Simulation summary

formula & system & functional & remark & ionization potential [eV] \\
\hline
ordered AlTe$_{0.5}$Se$_{0.5}$ & 2D sheet & DFT (r2SCAN) & doubtful & 5.59 \\